MgY$_{2}$Ga$_{2}$ (P4/mbm), (100) surface plane, 11.0 Å film by PET-OMAD-S (machine-learned potential) → surface energy 1.26 J/m^2
U$_{3}$Pt$_{3}$Sn$_{4}$ (I$\bar{4}$3d), Cd$_{Sn}$ center, 1 in 16 by DFT (PBEsol) (remark: not the ground state) → DOS near E$_{F}$ (about ±0.4 eV) 2.138 states/eV per atom, spin polarisation in the vicinity of the Fermi level 52.26 %, total spin magnetic moment of the cell 15.11 Bohr magnetons, largest on-site spin moment 1.409 Bohr magnetons
Al$_{2}$NP (Cm), (010) surface plane, 6.9 Å film by HISS → theoretical band gap 2.89 eV
ZrPt$_{8}$ (C2/m) by DFT (PBEsol) → V/N 15.4 A^3/atom